Calculated properties

* amorphous indium gallium zinc oxide with an atomic ratio of In:Ga:Zn = 2:1:2, Zn atom (neighbours O at 1.87, 1.94, 1.99 and 2.23 Å; nearest metal Zn at 2.62 Å), no defects, quench #5: HSE06 ΔSCF on r2SCAN geometries (remark: not checked against measurements; a learned potential made the glass) ΔEB(Zn 2p) with respect to the pristine-film Zn average 0.27 eV
* amorphous indium gallium zinc oxide with an atomic ratio of In:Ga:Zn = 5:1:6, Zn atom (neighbours O at 1.92, 2.00 and 2.01 Å; H at 1.56 Å; nearest metal In at 2.89 Å; 1.56 Å from the defect) at interstitial H (charge -1; as H on metal; nearest metals Zn at 1.6 Å, In at 2.0 Å, Zn at 2.4 Å, Zn at 2.6 Å and Zn at 3.2 Å): LAK ΔSCF on r2SCAN geometries (remark: not checked against measurements; a learned potential made the glass; usually not the lowest form at this charge; includes a lasting rearrangement of the glass; without the cell's charged background, about 0.2 eV higher per unit of positive charge) ΔEB(Zn 2p) with respect to the pristine-film Zn average 0.30 eV
* amorphous indium gallium zinc oxide with an atomic ratio of In:Ga:Zn = 1:3:6, Zn atom (with a share of the trapped electrons; neighbours O at 1.95, 2.06 and 2.10 Å; nearest metal Zn at 2.42 Å; 2.85 Å from the defect) at interstitial H (charge -1; as a hydroxyl; nearest metals Zn at 2.6 Å, Zn at 2.7 Å, Zn at 2.9 Å, Ga at 3.0 Å and In at 3.2 Å): HSE06 ΔSCF on r2SCAN geometries (remark: not checked against measurements; a learned potential made the glass; it may ionize in a larger cell; metals trap two of the electrons, and in HSE06 such forms are almost never as stable as charge +1; without the cell's charged background, about 0.2 eV higher per unit of positive charge) ΔEB(Zn 2p) with respect to the pristine-film Zn average -0.29 eV
* zinc-blende ZnS, Zn-site vacancy neighboring a H interstitial defect (V_Zn–H_i), charge -1, atom: Zn with 4 S at 2.27 to 2.38 Å, 3.7 Å from the defect: PBEsol ΔSCF on r2SCAN geometries (remark: such values missed their lab check, which had only other elements) binding-energy shift of the Zn 2p photoemission peak from its position in the defect-free material -0.55 eV
* amorphous In-Zn oxide (In:Zn = 1:5), Zn atom (with a share of the trapped electrons; neighbours O at 1.97, 1.98 and 2.09 Å; nearest metal Zn at 2.59 Å; 1.48 Å from the defect) at an O vacancy with one H 2.3 Å away (charge -1; as H on metal; the missing O was bonded to 1 In and 4 Zn; the metals nearest to the vacant site are Zn at 1.5 Å, Zn at 1.7 Å, Zn at 2.0 Å, Zn at 2.4 Å and In at 2.4 Å): r2SCAN ΔSCF (remark: not checked against measurements; a learned potential made the glass; it may ionize in a larger cell; metals trap two of the electrons, and in HSE06 such forms are almost never as stable as charge +1; without the cell's charged background, about 0.2 eV higher per unit of positive charge) ΔEB(Zn 2p) with respect to the pristine-film Zn average 0.23 eV
* amorphous indium gallium zinc oxide with an atomic ratio of In:Ga:Zn = 2:1:3, Zn atom (neighbours O at 1.92, 2.09 and 2.13 Å; H at 1.54 Å; nearest metal Zn at 3.04 Å; 1.54 Å from the defect) at an O vacancy with one H 3.6 Å away (charge -1; as H on metal; the missing O was bonded to 1 In, 2 Ga and 1 Zn; the metals nearest to the vacant site are Ga at 1.3 Å, In at 1.7 Å, Zn at 2.7 Å, Ga at 3.1 Å and Zn at 3.3 Å): r2SCAN ΔSCF (remark: not checked against measurements; a learned potential made the glass; metals trap two of the electrons, and in HSE06 such forms are almost never as stable as charge +1; without the cell's charged background, about 0.2 eV higher per unit of positive charge) ΔEB(Zn 2p) with respect to the pristine-film Zn average -0.06 eV
* amorphous indium gallium zinc oxide with an atomic ratio of In:Ga:Zn = 10:1:1, Zn atom (neighbours O at 1.93, 1.93, 1.96 and 2.08 Å; nearest metal In at 2.95 Å; 2.21 Å from the defect) at an O vacancy (charge +2; the missing O was bonded to 3 In and 1 Zn; nearest metals In at 2.0 Å, Zn at 2.2 Å, In at 2.2 Å, In at 2.9 Å and Zn at 3.1 Å): r2SCAN ΔSCF (remark: not checked against measurements; a learned potential made the glass; includes a lasting rearrangement of the glass; without the cell's charged background, about 0.2 eV higher per unit of positive charge) ΔEB(Zn 2p) with respect to the pristine-film Zn average 0.25 eV
* amorphous In-Zn mixed oxide with a molar In-to-Zn ratio of 1:2, Zn atom (neighbours O at 1.94, 1.97, 2.08 and 2.22 Å; H at 1.75 Å; nearest metal Zn at 2.81 Å; 1.75 Å from the defect) at interstitial H (charge -1; as H on metal; nearest metals Zn at 1.8 Å, In at 2.0 Å, In at 2.1 Å, Zn at 2.9 Å and Zn at 2.9 Å): HSE06 ΔSCF on r2SCAN geometries (remark: not checked against measurements; a learned potential made the glass; usually not the lowest form at this charge; includes a lasting rearrangement of the glass; without the cell's charged background, about 0.2 eV higher per unit of positive charge) ΔEB(Zn 2p) with respect to the pristine-film Zn average 0.01 eV
* amorphous In-Zn mixed oxide with a molar In-to-Zn ratio of 1:1, Zn atom (neighbours O at 1.91, 1.94, 2.16 and 2.26 Å; nearest metal Zn at 2.87 Å; 1.75 Å from the defect) at an O vacancy (charge +2; the missing O was bonded to 3 In and 1 Zn; nearest metals Zn at 1.8 Å, In at 2.5 Å, In at 2.7 Å, In at 2.7 Å and Zn at 3.0 Å): LAK ΔSCF on r2SCAN geometries (remark: not checked against measurements; a learned potential made the glass; includes a lasting rearrangement of the glass; without the cell's charged background, about 0.2 eV higher per unit of positive charge) ΔEB(Zn 2p) with respect to the pristine-film Zn average 1.15 eV
* amorphous In-Zn oxide (In:Zn = 2:1), Zn atom (with a share of the trapped electrons; neighbours O at 1.96, 1.99 and 2.08 Å; nearest metal In at 2.82 Å; 4.08 Å from the defect) at interstitial H (charge -1; as a hydroxyl; nearest metals Zn at 2.5 Å, In at 2.5 Å, Zn at 2.5 Å, In at 2.9 Å and Zn at 3.1 Å): r2SCAN ΔSCF (remark: not checked against measurements; a learned potential made the glass; it may ionize in a larger cell; metals trap two of the electrons, and in HSE06 such forms are almost never as stable as charge +1; without the cell's charged background, about 0.2 eV higher per unit of positive charge) ΔEB(Zn 2p) with respect to the pristine-film Zn average -0.09 eV
* amorphous In-Zn mixed oxide with a molar In-to-Zn ratio of 1:3, nearest metal to an H on metal at an O vacancy holding one H (charge +1): HSE06 ΔSCF on r2SCAN geometries (remark: not checked against measurements; a learned potential made the glass; without the cell's charged background, about 0.2 eV higher per unit of positive charge; some sites aren't minima in HSE06; some sites include a lasting rearrangement of the glass) Zn 2p ⟨ΔEb⟩ over 20 Zn sites (zero at the mean Zn binding energy of the film without defects) 0.39 eV, minimum Zn 2p core-level binding-energy shift over 20 Zn sites (relative to the Zn mean in the defect-free film) 0.08 eV, Zn 2p core-level binding energy shift relative to the Zn average in the defect-free film (maximum over 20 sites where the atom is Zn) 1.07 eV
* amorphous indium gallium zinc oxide with an atomic ratio of In:Ga:Zn = 1:3:2, Zn atom (neighbours O at 2.02, 2.03, 2.03 and 2.17 Å; H at 1.83 Å; nearest metal Zn at 2.96 Å; 1.83 Å from the defect) at interstitial H (charge -1; as H on metal; nearest metals Zn at 1.8 Å, In at 2.0 Å, Zn at 2.6 Å, Ga at 2.8 Å and Ga at 2.9 Å): HSE06 ΔSCF on r2SCAN geometries (remark: not checked against measurements; a learned potential made the glass; usually not the lowest form at this charge; without the cell's charged background, about 0.2 eV higher per unit of positive charge) ΔEB(Zn 2p) with respect to the pristine-film Zn average -0.08 eV
* amorphous Ga-Zn mixed oxide with a molar Ga-to-Zn ratio of 1:5, Zn atom (neighbours O at 1.79, 1.82 and 2.11 Å; nearest metal Zn at 3.02 Å; 2.32 Å from the defect) at an O vacancy (charge +2; the missing O was bonded to 5 Zn; nearest metals Zn at 2.3 Å, Zn at 2.3 Å, Zn at 2.4 Å, Zn at 2.6 Å and Zn at 2.7 Å): HSE06 ΔSCF on r2SCAN geometries (remark: not checked against measurements; a learned potential made the glass; includes a lasting rearrangement of the glass; without the cell's charged background, about 0.2 eV higher per unit of positive charge) ΔEB(Zn 2p) with respect to the pristine-film Zn average 1.01 eV
* amorphous InGaZnO4, Zn atom (neighbours O at 1.95, 1.96, 2.04 and 2.10 Å; nearest metal Zn at 2.89 Å; 2.23 Å from the defect) at an O vacancy (charge +2; the missing O was bonded to 1 In, 1 Ga and 2 Zn; nearest metals Zn at 2.2 Å, Zn at 2.4 Å, Ga at 2.5 Å, In at 2.6 Å and Ga at 3.5 Å): LAK ΔSCF on r2SCAN geometries (remark: not checked against measurements; a learned potential made the glass; without the cell's charged background, about 0.2 eV higher per unit of positive charge) ΔEB(Zn 2p) with respect to the pristine-film Zn average 0.54 eV
* zinc-blende gallium monophosphide, Zn substituting for Ga neighboring a H interstitial defect (Zn_Ga–H_i), charge 0, atom: Zn with 1 H at 1.89 Å and 3 P at 2.29 Å, part of the defect: r2SCAN ΔSCF (remark: such values missed their lab check, which had only other elements; one k-point can split like atoms by about 0.3 eV) ΔEB(Zn 2p) relative to Zn_Ga (q = -1) 0.96 eV, initial-state Zn 2p binding-energy shift with respect to the Zn_Ga defect with charge -1 0.89 eV, final-state screening term in ΔEB(Zn 2p) relative to Zn_Ga(q = -1) 0.07 eV
* amorphous indium gallium zinc oxide with an atomic ratio of In:Ga:Zn = 2:3:1, Zn atom (neighbours O at 1.88, 1.92, 1.96 and 2.13 Å; nearest metal In at 3.03 Å), no defects, quench #4: LAK ΔSCF on r2SCAN geometries (remark: not checked against measurements; a learned potential made the glass) ΔEB(Zn 2p) with respect to the pristine-film Zn average 0.11 eV
* amorphous Ga-Zn mixed oxide with a molar Ga-to-Zn ratio of 2:1, Zn atom (neighbours O at 1.91, 1.93, 1.99 and 2.05 Å; nearest metal Zn at 2.97 Å; 2.57 Å from the defect) at interstitial H (charge +1; as a hydroxyl; nearest metals Ga at 2.4 Å, Ga at 2.6 Å, Zn at 2.6 Å, Ga at 2.6 Å and Zn at 3.2 Å): r2SCAN ΔSCF (remark: not checked against measurements; a learned potential made the glass; without the cell's charged background, about 0.2 eV higher per unit of positive charge) ΔEB(Zn 2p) with respect to the pristine-film Zn average -0.18 eV
* bilayer of a-HfO2 on top of a-InGaZn4O7, Zn atom (bonded to 2 O at 2.07 to 2.19 Å and 1 Hf at 3.23 Å; 1.7 Å from the defect's centre; 1.9 Å into the amorphous HfO2 from the interface) at an O vacancy (charge 0; 3.1 Å into the amorphous HfO2 from the interface) in a stack: HSE06 ΔSCF (remark: atoms' shifts narrowly missed their lab check; one small model of the interface; includes a wider rearrangement of the stack) EB(Zn 2p, with defect) − EB(Zn 2p, same atom without defect) -0.53 eV
* amorphous indium gallium zinc oxide with an atomic ratio of In:Ga:Zn = 1:1:2, Zn atom (with a share of the trapped electrons; neighbours O at 1.97, 2.05 and 2.12 Å; nearest metal In at 2.60 Å; 2.46 Å from the defect) at interstitial H (charge -1; as a hydroxyl; nearest metals Zn at 2.5 Å, Zn at 2.5 Å, Zn at 2.7 Å, Ga at 2.8 Å and In at 3.1 Å): HSE06 ΔSCF on r2SCAN geometries (remark: not checked against measurements; a learned potential made the glass; it may ionize in a larger cell; metals trap two of the electrons, and in HSE06 such forms are almost never as stable as charge +1; includes a lasting rearrangement of the glass; without the cell's charged background, about 0.2 eV higher per unit of positive charge) ΔEB(Zn 2p) with respect to the pristine-film Zn average -0.61 eV
* amorphous indium gallium zinc oxide with an atomic ratio of In:Ga:Zn = 1:1:4, Zn atom (neighbours O at 1.94, 2.03 and 2.04 Å; H at 1.69 Å; nearest metal Zn at 2.67 Å; 1.69 Å from the defect) at an O vacancy holding one H (charge +1; as H on metal; the missing O was bonded to 1 In and 3 Zn; nearest metals Zn at 1.8 Å, Zn at 1.8 Å, Zn at 2.0 Å, In at 2.4 Å and Ga at 3.6 Å): LAK ΔSCF on r2SCAN geometries (remark: not checked against measurements; a learned potential made the glass; without the cell's charged background, about 0.2 eV higher per unit of positive charge) ΔEB(Zn 2p) with respect to the pristine-film Zn average 0.95 eV
* amorphous indium gallium zinc oxide with an atomic ratio of In:Ga:Zn = 1:2:1, Zn atom (with a share of the trapped electrons; neighbours O at 1.97, 2.11 and 2.15 Å; nearest metal Ga at 2.58 Å; 1.71 Å from the defect) at an O vacancy holding one H (charge -1; as H on metal; the missing O was bonded to 1 In, 1 Ga and 1 Zn; nearest metals Ga at 1.6 Å, Zn at 1.7 Å, In at 2.5 Å, Zn at 3.2 Å and Ga at 3.2 Å): r2SCAN ΔSCF (remark: not checked against measurements; a learned potential made the glass; metals trap two of the electrons, and in HSE06 such forms are almost never as stable as charge +1; without the cell's charged background, about 0.2 eV higher per unit of positive charge) ΔEB(Zn 2p) with respect to the pristine-film Zn average -0.19 eV
* amorphous Ga-Zn mixed oxide with a molar Ga-to-Zn ratio of 1:2, nearest metal to an H on metal at interstitial H (charge -1): LAK ΔSCF on r2SCAN geometries (remark: not checked against measurements; a learned potential made the glass; without the cell's charged background, about 0.2 eV higher per unit of positive charge; some sites include a lasting rearrangement of the glass; most sites probably have a lower form) Zn 2p XPS binding energy shift from the zinc average of the defect-free film, mean of the 19 sites coordinated to 3 O and 1 H 0.00 eV, Zn 2p XPS binding energy shift from the zinc average of the defect-free film, mean of the 3 sites coordinated to 4 O and 1 H -0.18 eV
* amorphous In-Ga-Zn oxide (In:Ga:Zn = 5:1:3), Zn atom (neighbours O at 1.87, 1.94, 2.05 and 2.14 Å; nearest metal Zn at 2.78 Å; 2.74 Å from the defect) at an O vacancy (charge +2; the missing O was bonded to 2 In and 2 Zn; nearest metals In at 2.3 Å, In at 2.5 Å, Zn at 2.5 Å, Zn at 2.7 Å and Zn at 2.8 Å): r2SCAN ΔSCF (remark: not checked against measurements; a learned potential made the glass; includes a lasting rearrangement of the glass; without the cell's charged background, about 0.2 eV higher per unit of positive charge) ΔEB(Zn 2p) with respect to the pristine-film Zn average 0.47 eV
* amorphous Ga-Zn mixed oxide with a molar Ga-to-Zn ratio of 1:1, Zn atom (neighbours O at 1.95, 2.09, 2.14 and 2.46 Å; H at 1.67 Å; nearest metal Zn at 2.88 Å; 1.67 Å from the defect) at an O vacancy holding one H (charge +1; as H on metal; the missing O was bonded to 1 Ga and 2 Zn; nearest metals Zn at 1.7 Å, Zn at 2.0 Å, Ga at 2.9 Å, Ga at 3.0 Å and Ga at 3.4 Å): LAK ΔSCF on r2SCAN geometries (remark: not checked against measurements; a learned potential made the glass; without the cell's charged background, about 0.2 eV higher per unit of positive charge) ΔEB(Zn 2p) with respect to the pristine-film Zn average 0.55 eV
* bilayer of a-Al2O3 on top of a-In3GaZn2O8, Zn atom (bonded to 3 O at 1.99 to 2.12 Å and 1 Zn at 2.48 Å; 2.0 Å from the defect's centre; 7.3 Å into the amorphous In3GaZn2O8 from the other interface) at an O vacancy (charge 0; 6.8 Å into the amorphous In3GaZn2O8 from the interface) in a stack: HSE06 ΔSCF (remark: atoms' shifts narrowly missed their lab check; one small model of the interface; includes a wider rearrangement of the stack; atoms move off their sites) EB(Zn 2p, with defect) − EB(Zn 2p, same atom without defect) -0.68 eV
* amorphous Al2O3 on amorphous InGaZnO4, Zn atom (bonded to 3 O at 1.83 to 2.08 Å and 1 N at 2.02 Å; bonded to the added N; 0.2 Å into the amorphous InGaZnO4 from the interface) at N on O's site with added H (charge 0; 0.7 Å into the amorphous InGaZnO4 from the interface) in a stack: r2SCAN ΔSCF on HSE06 geometries (remark: atoms' shifts narrowly missed their lab check; one small model of the interface; includes a wider rearrangement of the stack) EB(Zn 2p, with defect) − EB(Zn 2p, same atom without defect) 0.46 eV
* zinc-blende ZnSe (F-43m), vacancy of Zn next to a vacancy of Zn, charge -2, atom: Zn with 3 Se at 2.37 to 2.40 Å, 4.3 Å from the defect: PBEsol ΔSCF on r2SCAN geometries (remark: such values missed their lab check, which had only other elements) binding-energy shift of the Zn 2p photoemission peak from its position in the defect-free material 0.12 eV
* bilayer of a-HfO2 on top of a-In3GaZn2O8, Zn atom (bonded to 3 O at 1.85 to 1.94 Å; 2.1 Å from the defect's centre; 1.5 Å into the amorphous In3GaZn2O8 from the interface) at an O vacancy (charge +2; 0.5 Å into the amorphous In3GaZn2O8 from the interface) in a stack: HSE06 ΔSCF (remark: atoms' shifts narrowly missed their lab check; one small model of the interface; includes a wider rearrangement of the stack) EB(Zn 2p, with defect) − EB(Zn 2p, same atom without defect) 1.52 eV
* amorphous indium gallium zinc oxide with an atomic ratio of In:Ga:Zn = 3:1:1, nearest metal to an H on metal at an O vacancy holding one H (charge -1; with two electrons trapped on metals): HSE06 ΔSCF on r2SCAN geometries (remark: not checked against measurements; a learned potential made the glass; without the cell's charged background, about 0.2 eV higher per unit of positive charge; most sites may ionize in a larger cell; some sites aren't minima in HSE06; some sites include a lasting rearrangement of the glass; most sites are probably less stable than at charge +1) Zn 2p ⟨ΔEb⟩ over 14 Zn sites (zero at the mean Zn binding energy of the film without defects) -0.02 eV, minimum Zn 2p core-level binding-energy shift over 14 Zn sites (relative to the Zn mean in the defect-free film) -0.35 eV, Zn 2p core-level binding energy shift relative to the Zn average in the defect-free film (maximum over 14 sites where the atom is Zn) 0.90 eV, Zn 2p XPS binding energy shift from the zinc average of the defect-free film, mean of the 9 sites coordinated to 3 O and 1 H -0.01 eV, Zn 2p XPS binding energy shift from the zinc average of the defect-free film, mean of the 4 sites coordinated to 4 O and 1 H -0.05 eV
* amorphous In-Ga-Zn oxide (In:Ga:Zn = 4:2:3), nearest metal to an H on metal at an O vacancy holding one H (charge -1; with two electrons trapped on metals): LAK ΔSCF on r2SCAN geometries (remark: not checked against measurements; a learned potential made the glass; without the cell's charged background, about 0.2 eV higher per unit of positive charge; most sites may ionize in a larger cell; most sites are probably less stable than at charge +1) Zn 2p ⟨ΔEb⟩ over 8 Zn sites (zero at the mean Zn binding energy of the film without defects) -0.11 eV, minimum Zn 2p core-level binding-energy shift over 8 Zn sites (relative to the Zn mean in the defect-free film) -0.33 eV, Zn 2p core-level binding energy shift relative to the Zn average in the defect-free film (maximum over 8 sites where the atom is Zn) 0.18 eV
* β-gallium sesquioxide, Zn substituting for Ga neighboring Zr substituting for Ga (Zn_Ga–Zr_Ga), charge 0, on the Ga site with 6 O at 1.94 to 2.07 Å, atom: Zn with 6 O at 1.99 to 2.29 Å, part of the defect: r2SCAN ΔSCF (remark: such values missed their lab check, which had only other elements) ΔEB(Zn 2p) relative to Zn_Ga (q = -1) 0.58 eV, initial-state Zn 2p binding-energy shift with respect to the Zn_Ga defect with charge -1 0.62 eV, final-state screening term in ΔEB(Zn 2p) relative to Zn_Ga(q = -1) -0.04 eV
* model 2 of an amorphous SiO2 film on amorphous InGaZnO4, Zn atom (bonded to 3 O at 1.93 to 2.09 Å and 1 N at 1.95 Å; bonded to the added N; 1.4 Å into the amorphous InGaZnO4 from the interface) at an O vacancy with added N (charge -1; 2.2 Å into the amorphous InGaZnO4 from the interface) in a stack: PBEsol ΔSCF on HSE06 geometries (remark: atoms' shifts narrowly missed their lab check; one small model of the interface; includes a wider rearrangement of the stack) EB − ⟨EB⟩ for Zn 2p (average taken inside the amorphous InGaZnO4 without the defect) -0.15 eV, Zn 2p core-level shift in the initial-state approximation, relative to the average for atoms inside the amorphous InGaZnO4 in the absence of the defect -0.14 eV, Zn 2p final-state shift, referenced to the mean peak position in the interior of the pristine amorphous InGaZnO4 -0.01 eV